DFT results

Calculations on C replacing As neighboring a Ga-on-As antisite in zinc-blende GaAs (charge -1, atom: As with 4 Ga at 2.45 to 2.51 Å, 3.9 Å from the defect) with DFT (r2SCAN) yield a Bader charge of As (ground state) of -0.68 e and a change in the Bader charge of As (from the perfect crystal) of -0.01 e.